Simulation summary

Ca2Pd3Ge (R-3m) / r2SCAN meta-GGA / net magnetization: 0.00 μ_B/atom
CrCl2 (chromium(II) chloride) (Immm) / r2SCAN+rVV10 / net magnetization: 0.00 μ_B/atom
Bi4GeTe7 (P-3m1) / r2SCAN+D4 / net magnetization: 0.00 μ_B/atom
NbPdP8 (P-1) / r2SCAN meta-GGA / net magnetization: 0.00 μ_B/atom
TlBa2NbO6 (Fm-3m) / HSE06 hybrid DFT / net magnetization: 0.00 μ_B/atom
Cs2HgCrCl6 (I4/mmm) / r2SCAN+U+rVV10 / net magnetization: 0.00 μ_B/atom
KTlTi2S4 (R-3m) / r2SCAN meta-GGA (remark: the magnetic order is undecided) / net magnetization: 0.00 μ_B/atom
scheelite lithium gadolinium fluoride / r2SCAN+rVV10 / net magnetization: 0.00 μ_B/atom
Li3Co5O8 (P2/m) / r2SCAN+U / net magnetization: 0.00 μ_B/atom
Y3Rh2IrSn3 (P-62m) / r2SCAN meta-GGA / net magnetization: 0.00 μ_B/atom
Zr6Al7B16 (P-3m1) / r2SCAN meta-GGA / net magnetization: 0.00 μ_B/atom
LiCrTi2O6 (R3) / r2SCAN meta-GGA / net magnetization: 0.00 μ_B/atom
Zr2Ir (I4/mcm) / r2SCAN meta-GGA / net magnetization: 0.00 μ_B/atom
AgGeIO6 (P312) / r2SCAN meta-GGA / net magnetization: 0.00 μ_B/atom
La2CrO5 (Pnma) / r2SCAN+U / net magnetization: 0.00 μ_B/atom
CsFeSnS3 (Fmm2) / r2SCAN+rVV10 / net magnetization: 0.00 μ_B/atom